DFT results

YLu3Ni4Sb4 in No. 215; DFT-PBEsol; V/N: 19.9 Å³ per atom